crystal  case  functional  remark  combined adsorption energy E_ads of both molecules in the pre-reaction complex (negative if favourable) [eV]
single-silanol-terminated (101) surface of α-cristobalite SiO2 with a hydroxyl density of 4.9 nm⁻²  etch step (*NH)Si(CH3)3 + HF(g) + H2O(g) → *NH2 + H2O(g) + SiF(CH3)3(g) (HF breaking the last Si-N back bond, with H2O as the proton's relay), 1.63 nm² supercell  RPBE//r2SCAN+rVV10  not checked against measurements; a proton is already shared or passed in the adsorbed state  -0.75